Computed values

crystal, symmetry, case, method, remark, result, experimental value
SrRh4P3, #123, under +3.6% shear between [110] and [001], HSE06, -, mean density of states in a window of roughly ±0.2 eV centred on EF 0.240 states/eV per atom, -
VPd6In, P4/mmm, -, HSE06, "doubtful: the run may have ended in a false, metastable or unconverged electronic or spin state", mean density of states in a window of roughly ±0.2 eV centred on EF 0.322 states/eV per atom; spin polarisation in the vicinity of the Fermi level 47.93 %, -
ordered Cd0.5Hg0.5S, #33, (001)-plane biaxial strain: +0.75%, PBEsol, -, E(ε) − E(0) 0.831 meV atom⁻¹; average in-plane stress (tensile positive) 0.708 GPa, -
TiNb2S2Se4, #156, -, r²SCAN+D3(BJ), -, volume per atom 22 Å³ per atom, -
Fe2Co2Al3Si, P4/mmm, P4/mmm order with 8% unlike pairs, PET-OMat-S (machine-learned potential), -, formation enthalpy -0.5 eV per atom, -
AlIn2Se3, #1, -, HSE06+D3, -, d_max from Al to its first coordination shell 2.694 Å, -
Fe2CoGe, #216, "under biaxial strain of +2% in the (110) plane, other dimensions fixed", r2SCAN, -, mean density of states in a window of roughly ±0.2 eV centred on EF 0.748 states/eV per atom; ⟨vF⟩ 3.452 10⁵ m/s; spin polarisation in the vicinity of the Fermi level -47.24 %; maximum spin magnetic moment on a single atom 2.852 μB; E(ε) − E(0) 12.11 meV atom⁻¹; average in-plane stress (tensile positive) 7.711 GPa, -
Nb3VCr2Co2, Cmcm, -, HSE06, -, computed band gap 0.0 eV, -
Mg4La2PtAg, #38, -, AM05, -, volume per atom 24 Å³ per atom, -
NiSnCl6, #148, -, r2SCAN, -, density 3.622 g/cc; average distance from each atom to its closest neighbor 2.418 Å; a 6.105 Å; cell parameter along the c axis 16.62 Å; average Sn-site bond length (6 nearest neighbors) 2.467 Å, -
ZnV2O6, #5, -, PBEsol, -, formation enthalpy -2.2 eV per atom, -
Ga2IBr, C2/m, -1.6% biaxial strain in the (001) plane, r²SCAN+D3(BJ), -, volume per atom 34 Å³ per atom, -
CsTiI3, #194, -, PBEsol, -, total magnetic moment per atom 0.3 Bohr magnetons per atom, -
NiNO2F6, #65, constrained to the PtNO2F6 lattice, HSE06+D3(BJ), -, maximum spin magnetic moment on a single atom 0.333 μB, -
TiC, #65, -, r2SCAN, -, lowest optical phonon frequency at Γ (imaginary shown as negative) 147.3 1/cm, -
A15 V3Si, #223, +1.5% [111] uniaxial strain, MN12-SX, -, computed band gap 0.0 eV, "unstrained V3Si (Pm-3n): band gap = 0 eV (a metal, no gap)"